C₁₅H₁₁NOS₂ [P1̄, no. 2] by r²SCAN+rVV10 -> hole mass (at 3° from [1−1−1]) 1.2 m_e, hole mass (at 14° from [1−11]) 16 m_e, hole mass (at 21° from [110]) 33 m_e
K₂WO₂(P₂O₇) [C2/c, no. 15] by DFT-r2SCAN -> hole mass (at 11° from the normal to the ab plane) 35 m_e
ZnTiO₃ (zinc metatitanate) [Cmc2₁, no. 36] by DFT-r2SCAN -> hole mass (along c) 1.0 m_e, hole mass (along a) 2.3 m_e, hole mass (along b) 6.7 m_e
AgUI6 [P-31m] by r²SCAN+rVV10 -> hole mass (in the ab plane) 2.7 m_e, hole mass (along c) 1.4 m_e
FrSc(SeO4)2 [P-3] by DFT-r2SCAN -> hole mass (in the ab plane) 12 m_e, hole mass (along c) 5.1 m_e
RbEr(SO₄)₂ [P3̄, no. 147] by DFT-r2SCAN -> hole mass (in the ab plane) 8.1 m_e, hole mass (along c) 17 m_e
ordered FrI₀.₅Cl₀.₅ [R3̄m, no. 166] by r²SCAN+rVV10 -> hole mass (in the ab plane) 4.8 m_e, hole mass (along c) 27 m_e
Y₃AgGeS₇ [P6₃, no. 173] by DFT-r2SCAN -> hole mass (in the ab plane) 0.75 m_e, hole mass (along c) 2.7 m_e
CuScOSe [P4/nmm, no. 129] by DFT-r2SCAN -> hole mass (in the ab plane) 0.56 m_e, hole mass (along c) 2.2 m_e
CrN₂ (chromium dinitride) [P6₃/mmc, no. 194] by DFT-r2SCAN -> hole mass (in the ab plane) 0.71 m_e, hole mass (along c) 0.66 m_e
ScGaI₄ [C2/m, no. 12] by r²SCAN+rVV10 -> hole mass (at 7° from c) 0.26 m_e, hole mass (along b) 0.51 m_e, hole mass (at 7° from the normal to the bc plane) 1.2 m_e
Sb(N₃)₃ (antimony triazide) [P1̄, no. 2] by r²SCAN+rVV10 -> hole mass (at 13° from the normal to the ab plane) 1.0 m_e, hole mass (at 11° from a) 1.4 m_e, hole mass (at 15° from b) 2.6 m_e
Mg₂ScSbO₆ [R3, no. 146] by DFT-r2SCAN -> hole mass (in the ab plane) 5.5 m_e, hole mass (along c) 4.2 m_e
FrHPO₃F [P1̄, no. 2] by DFT-r2SCAN -> hole mass (at 5° from b) 3.5 m_e, hole mass (at 15° from [1−1−1]) 11 m_e
BiSnS2Cl [C2/m] by r²SCAN+rVV10 -> hole mass (at 3° from [10−1]) 0.32 m_e, hole mass (along b) 0.47 m_e, hole mass (at 19° from [101]) 0.68 m_e
C₂H₅NS [P2₁/c, no. 14] by r²SCAN+rVV10 -> hole mass (along b) 6.8 m_e, hole mass (along a) 7.4 m_e, hole mass (normal to the ab plane) 24 m_e
In₂ZrBr₄Cl₂ [C2/m, no. 12] by r²SCAN+rVV10 -> hole mass (at 19° from c) 0.50 m_e, hole mass (at 19° from the normal to the bc plane) 0.56 m_e, hole mass (along b) 2.4 m_e
C₇H₅Cl₅OTi [P1̄, no. 2] by r²SCAN+rVV10 -> hole mass (at 24° from [11−1]) 5.6 m_e, hole mass (at 12° from [1−1−1]) 8.8 m_e, hole mass (at 12° from [1−11]) 29 m_e
C₁₄H₁₂N₄O₃ [P1̄, no. 2] by r²SCAN+rVV10 -> hole mass (at 18° from a) 3.4 m_e, hole mass (at 19° from the normal to the ac plane) 7.4 m_e
Rb₂Mn(SeO₄)₂·6H₂O [P2₁/c, no. 14] by r²SCAN+U -> hole mass (at 4° from a) 24 m_e
PbHfCl6 [P-31c] by r²SCAN+rVV10 -> hole mass (in the ab plane) 3.5 m_e, hole mass (along c) 3.6 m_e
chalcopyrite zinc tin arsenide by r²SCAN+rVV10 -> hole mass (in the ab plane) 0.36 m_e, hole mass (along c) 0.37 m_e [measured: hole mass 0.35 m_e, hole mass 0.5 m_e (effective mass from transport measurements)]
KAlVCl₆ [P3̄1c, no. 163] by r²SCAN+U+rVV10 -> hole mass (in the ab plane) 32 m_e
RbMn₅S₈ [P1, no. 1] by DFT-r2SCAN -> hole mass (at 4° from a) 0.76 m_e, hole mass (at 5° from b) 4.4 m_e, hole mass (at 4° from the normal to the ab plane) 12 m_e
RbInUCl₆ [P3̄1c, no. 163] by r²SCAN+U -> hole mass (in the ab plane) 3.1 m_e, hole mass (along c) 42 m_e
Zn₂Pd₃O₈ [C2/m, no. 12] by DFT-r2SCAN -> hole mass (at 5° from the normal to the ab plane) 1.8 m_e, hole mass (at 5° from a) 4.9 m_e, hole mass (along b) 6.3 m_e
V₂OF₇ [Pc, no. 7] by r²SCAN+U+rVV10 -> hole mass (at 5° from a) 17 m_e, hole mass (at 5° from the normal to the ab plane) 30 m_e
C₁₄H₂₀N₂O₁₀ [P1̄, no. 2] by r²SCAN+rVV10 -> hole mass (at 4° from [1−10]) 3.8 m_e, hole mass (at 23° from [110]) 17 m_e
alpha-PbAlO(BO₃) by DFT-r2SCAN -> hole mass (along c) 0.77 m_e, hole mass (along b) 1.6 m_e, hole mass (along a) 2.3 m_e
C₂₂H₃₈N₂O₆S₂ [P1̄, no. 2] by r²SCAN+rVV10 -> hole mass (along a) 8.6 m_e
C₂₆H₃₂N₂NiO₂S₄ [P1̄, no. 2] by r²SCAN+rVV10 -> hole mass (at 8° from [110]) 32 m_e
HfZrCo₂Sb₂ [Pm, no. 6] by DFT-r2SCAN -> hole mass (along b) 1.4 m_e, hole mass (along a) 1.4 m_e, hole mass (normal to the ab plane) 1.5 m_e